B3LYP predicts that Ga₃₂O₄₇Te in #5 has an enthalpy of formation of -1.83 eV atom⁻¹.
DFT (PBEsol) predicts that Zr4BN in Imma has an enthalpy of formation of -0.88 eV atom⁻¹.